[PBE+D4] Ag2BaSe2 in I4/mmm: mean atomic volume = 24.3 Å^3/atom